First-principles data

α-quartz SiO2(0001) with a geminal silanol density of 9.7 nm⁻², O atom (bonded to O and Si of the surface) of adsorbed atomic O, areal coverage of 0.70 per square nanometer; r²SCAN ΔSCF on r²SCAN+rVV10 geometries (remark: not checked against measurements; at best metastable, as a reacted form is lower; a bond of the surface opens); initial-state contribution to the O 1s core-level shift relative to O bonded to 2 H in gas-phase H2O 2.06 eV